r²SCAN ΔSCF on r²SCAN+rVV10 geometries gives an O atom (bonded to C; O-C 1.15 Å; one of 2 alike) of intact adsorbed dicobalt hexacarbonyl tert-butylacetylene on pristine RuAl(110) (surface concentration Γ = 1.00 nm⁻²) (remark: not checked against measurements; partly dissociated, with a bond stretched by over 18%; at best metastable, as a reacted form is lower) an initial-state part of the O 1s shift (relative to O bonded to C in gaseous CCTBA, after adding the adsorbate-free surface's work function) of -0.57 eV. r²SCAN gives a free-standing wire, 0.43 nm across and running along [110], of HfN [Fm-3m] (4 atoms/cell, cell formula Hf2N2) (remark: magnetic here, unlike the bulk, perhaps spuriously) an average relaxation-induced bond strain with respect to the ideal as-cut geometry of -10.6 % and a maximum transverse internuclear separation d_max in the wire of 2.5 angstrom. HISS predicts that W on In's site next to Zn on Ga's site in InGaZnO4 [P2/m] (with its cations ordered, on the In site with 6 O neighbours at a mean 2.19 Å, net spin 1 μB at charge +1 and 2 μB at charge 0, in a metastable form at charge +1) (remark: such barriers missed their lab check, and real ones can be far lower) has a classical activation energy for electron capture at charge +1, from the CC diagram of 0.03 eV, a non-radiative electron-capture barrier by Marcus theory, starting from charge state +1 of 0.03 eV and a Marcus-theory energy barrier to hole capture, initial charge 0 of 1.19 eV. LAK on r²SCAN geometries gives an O atom (bonded to 1 Ga and 2 Zn; to 2 In and 1 Zn without the defect; 2.71 Å from the defect) at interstitial H (charge -1; as a hydroxyl; nearest metals Zn at 2.3 Å, Zn at 2.4 Å, Zn at 2.5 Å, Zn at 2.6 Å and In at 2.8 Å) in amorphous In-Ga-Zn oxide (In:Ga:Zn = 2:1:3) (remark: such values missed their lab check; a learned potential made the glass; metals trap two of the electrons, and in HSE06 such forms are almost never as stable as charge +1; includes a lasting rearrangement of the glass) a ¹⁷O NMR quadrupolar coupling parameter C_Q of -2.86 MHz. r²SCAN + one-dimensional multiphonon theory with HSE06 coupling gives the complex formed by a Sc dopant on a Si site and a native C interstitial in 4H-SiC (k configuration on the Si sublattice, M(q = -1) = 0 μ_B, M(q = -2) = 1 μ_B) (remark: such values missed their lab check badly, and real capture can be far faster) a σn (direct multiphonon, 300 K, q = -1) of 2.2e-16 cm². HSE06 gives Ga vacancy near the interface of coherently strained Al0.5Ga0.5N on GaN(0001) (1.0 Å into Al0.5Ga0.5N from interface 2, N-face GaN (000-1) / Al0.5Ga0.5N, 4-fold N coordination) (remark: one site in one model; this method missed its lab check) an effective electron correlation energy, U_eff, of the defect in charge state -1 of 0.44 eV and an effective electron correlation energy, U_eff, of the defect in charge state -2 of 0.35 eV. RPBE//r²SCAN+rVV10 gives the etch step (*O)2Si(OH)2 + HF(g) + NH3(g) → (*O)2SiF(OH) + H2O(g) + NH3(g) (HF replacing OH, with NH3 as the proton's relay) on hydroxylated (0001) surface of α-quartz SiO2 with 9.7 geminal silanol groups nm⁻² (periodic surface cell, 1.44 nm² in area) (remark: r2SCAN+rVV10 missed its lab check on barriers; a barrierless path may exist; a higher saddle may lie on the way; the saddle covers only a later part of the step; the saddle covers only part of the step; the saddle may be that of another motion) a barrier for the reverse step, starting from the adsorbed products of 0.46 eV. ωB97M-V/C-PCM//B3LYP-D4 predicts that wet-chemical oxidation of the Ge-Ge bond in the germanium model cluster GeH(GeH3)(OH)-GeH3 by aqueous H2O2 containing NH3 (1 mol dm⁻³ preassociated etchant, 3 further water molecules treated explicitly, oxidation in one elementary step) (remark: this method missed its lab check; the change with temperature is unreliable; ωB97M-V's barriers for Ge and SiGe are far above those from measured etch rates) has a per-bond log10 TST rate (rate in s⁻¹) for 1 M preassociated etchant at T = 80 °C of -4.8. r²SCAN predicts that GeTe [R3m] (polar rhombohedral structure, in hydrostatic tension) has a relative volume change at 0.8% mean linear strain of 2.4 %, a relative volume change at 2% mean linear strain of 6.1 %, a relative volume change at 3% mean linear strain of 9.1 %, a relative volume change at 3.5% mean linear strain of 10.6 %, a relative volume change at 4% mean linear strain of 12.0 % and a relative volume change at 4.4% mean linear strain of 13.3 %. r²SCAN + T-matrix and Boltzmann transport predicts that Ta on Al's site in α-Al2O3 [R-3c] (neutral, 2 unpaired electrons, averaged over directions) (remark: this method missed its lab check; leaves out scattering by the defect's spin or reorientation; may not be converged in the phonon mesh) has a lattice thermal conductivity (LTC) with 1 × 10^17 defects/cm^3 at T = 300 K of 39.5 W/m·K, a lattice component of the thermal conductivity at 300 K with 1 × 10¹⁸ defects per cm³ of 39.0 W/m·K, a κph (T = 300 K, n_def = 1 × 10¹⁹ cm⁻³) of 35.6 W/m·K, a kph (300 K, defect conc. 1e20 cm⁻³) of 24.2 W/m·K and a phonon heat conductivity for 1 × 10²¹ defects per cubic centimeter at 300 K of 9.64 W/m·K. PBE0-D3(BJ)/SMD//B3LYP-D4 gives the aqueous cleavage of the Si-C bond of Si(OH)F2-CH2SiH3 (a cluster model of SiC or SiCO) by HF with H3O⁺ (3 extra explicit H2O, [preassociated etchant] = 1 M, associative alternative to the lowest-energy path found) (remark: this method missed its lab check) a Gibbs energy of activation at 25 °C taken as the largest increase from the reactants or any preceding minimum of 155.2 kJ mol⁻¹. r²SCAN molecular dynamics gives the recoil ejection of Si from the surface of bare Si0.5Ge0.5(100)-p(2×2) with asymmetric dimers (kick along the outward normal to the Si atom, which has 3 Si-Ge and 1 Si-Si bonds to the surface and lies 1.55 Å below the highest atom, 1.22 nm² cell at 0 K) (remark: not checked against measurements) an outward kinetic energy of escaped silicon (estimated, 9.686 eV recoil) of 0.38 eV and an outward kinetic energy of escaped silicon (estimated, 10.7 eV recoil) of 1.63 eV. HSE06-D3(BJ)//r²SCAN+rVV10 gives the reaction Cd(py)* + 2 F* → Cd vacancy + CdF2(py)(g) (py = pyridine) at a top Cd atom (originally bonded to 7 F) on CdF2(111) (1.50 nm² cell) (remark: not checked against measurements) an etch product desorption energy of 4.31 eV. PBEsol on HSE06 geometries predicts that the complex formed by substitutional In and the Cr interstitial in Si (+1 charge state, spin-2, near-Cs symmetry) has an integrated spin density summed over all Cr sites of 3.10 electrons, an integrated spin density summed over all In sites of 0.01 electrons and an integrated spin density summed over all Si sites of 0.89 electrons. r²SCAN+rVV10 predicts that WCl5 on the Ge(100)-(2×1):H surface, one H on every dimer atom (0.78 intact molecules per nm²) has a total Bader charge summed over the adsorbate atoms, net of nuclear charge of -0.24 e, an adsorption-induced vacuum level shift of 0.66 eV and an absolute net spin population of the adsorbate from Hirshfeld analysis of 0.99 μB. r²SCAN-D4//ωB97X-D3(BJ) gives the gas-phase dissociative ionization e⁻ + SbCl2(NHtBu) → SbCl2 + NHtBu⁺ (rearranged) + 2 e⁻ (remark: not checked against measurements) a thermochemical onset at 0 K of 7.55 eV. PBEsol on HSE06 geometries predicts that the complex formed by a Ga dopant on an In site and a native O interstitial in bixbyite In2O3 (charge +1, spin 1/2, on the In site with 6 O at a mean 2.19 Å, about C1 symmetry, nucleus: O with 1 O at 1.32 Å and 2 In at 2.23 Å, 1.32 Å from the atom with the most spin) has a ¹⁷O hyperfine coupling (Axx + Ayy + Azz)/3 of -15.0 MHz, an axial component of the ¹⁷O hyperfine tensor, (A∥ − A_iso)/2 of -56.9 MHz, a ¹⁷O quadrupole coupling constant of -13.6 MHz and a ∫(ρ↑ − ρ↓) dV over the atom's Voronoi cell of 0.331 electrons. LAK on r²SCAN geometries gives an O atom (bonded to 1 In and 3 Ga; to 1 In and 2 Ga without the defect; 3.01 Å from the defect) at an O vacancy with one H 2.1 Å away (charge -1; as H on metal; the missing O was bonded to 2 In and 1 Ga; the metals nearest to the vacant site are Ga at 1.6 Å, In at 2.0 Å, In at 2.2 Å, In at 3.7 Å and Ga at 3.7 Å) in amorphous In-Ga-O with In:Ga = 1:1 (remark: such values missed their lab check; a learned potential made the glass; it may ionize in a larger cell; metals trap two of the electrons, and in HSE06 such forms are almost never as stable as charge +1) a ¹⁷O NMR quadrupolar coupling parameter C_Q of -2.35 MHz. r²SCAN+rVV10 predicts that an isolated Fe adatom on Ir(111) (remark: this method missed its lab check on metal adatoms) has an E_ads (vs. isolated atom, negative = bound) of -4.515 eV. r²SCAN gives a Ni dopant on a Zr site in baddeleyite (ZrO2) (spin state with total moment 1 μB for defect charge +1 and 2 μB for defect charge 0) (remark: the same atoms are lower as another defect; the spin is unsure; a lower electronic state was found; the host also self-traps holes; such energies were too low in their lab check) a vertical valence-band-to-defect transition energy, initial charge +1 of 1.56 eV. rev-vdW-DF2 gives Al(CH3)2Cl adsorbed on Al-terminated Al3Ta(110) precovered with 17.9 Ta per nm² (slab area 1.4 × 10⁻¹⁴ cm² per cell) (remark: this method missed its lab check on clean surfaces; a bond is so stretched that an adsorbate may be little more than its pieces; an adsorbed state may be short-lived; it may split as it lands) an Ead (negative = bound) of -3.53 eV and a shift in adsorption energy vs. the clean surface (positive if weaker) of -2.02 eV. r²SCAN gives an O atom (of a hydroxyl; neighbours Ga at 2.07 Å (which has 5 O), In at 2.12 Å (4 O); H at 0.979 Å; 0.98 Å from the defect) at interstitial H (charge +1; as a hydroxyl; nearest metals Ga at 2.5 Å, In at 2.6 Å, In at 2.7 Å, Ga at 2.9 Å and Zn at 3.0 Å) in amorphous phase of In-Ga-Zn-O with 1:1:2 cation stoichiometry (remark: such values missed their lab check; a learned potential made the glass; the sign means little, as η is near 1) a ¹⁷O NMR quadrupolar coupling parameter C_Q of -5.80 MHz and an asymmetry parameter η of the electric field gradient tensor of 0.92. PBEsol ΔSCF on r²SCAN+rVV10 geometries gives an O atom (in CHO2; bonded to C, and to Zn of the surface; one of 2 alike) of reacted HCOOH (split into CHO2 (on Zn) and H (on O)) on unfunctionalized (10-10) face of ZnO in the wurtzite structure (surface concentration Γ = 0.75 nm⁻²) (remark: not checked against measurements; other products may be lower) an O 1s BE shift (reference: O attached to C in HCOOH vapor) of -1.59 eV. rev-vdW-DF2 predicts that the reaction Rh(EtCp)(cod)* → Rh(cyclo[CCH2CH2CHCHCH2CH2CH])(EtCp)* + H* on Rh(211) precovered with 1.1 (EtCp) per nm² (1.78 nm² cell, cod: 1,5-cyclooctadiene) (remark: this method missed its lab check on clean surfaces' barriers; DFT didn't follow the whole path; it binds differently on the clean surface) has a difference in gas-referenced transition-state energy between the covered and clean surfaces (covered − clean) of 0.50 eV.